{"formula": "Co substituting for Al at the Σ9 (221)[1-10] symmetric tilt grain boundary in CsCl-type NiAl", "case": "one solute atom per 0.74 nm²", "xc": "PBEsol", "remark": "not checked against measurements", "minimum segregation energy over all sites, relative to a substitutional site in bulk NiAl (negative if bound) [eV]": -0.29}